With PET-OMat-S (machine-learned potential), we obtain for CrCoI4 in Cmmm (at 2 GPa) a volume of 28.5 Å^3/atom. Calculations on Hf$_5$C$_2$N$_3$ in I4/mmm with PET-OMat-S (machine-learned potential) (remark: without LO-TO splitting) yield a highest-frequency Γ mode without LO–TO splitting of 604 1/cm. With HSE06@PBE, we obtain for TlBiS2 in R-3m a calculated E$_g$^dir of 0.905 eV. As measured, it has a band gap of 0.4 eV. Calculations on the zirconium molybdenum aluminum nitride Zr$_3$Mo$_2$AlN$_6$ in P3m1 (uniaxial [0001] strain of +3%) with PBEsol yield a density of states within about 0.4 eV of the Fermi energy of 0.342 states/eV per atom, a strain energy of 16.79 meV/atom and a longitudinal stress in uniaxial tension (+) or compression (−) of 16.82 GPa.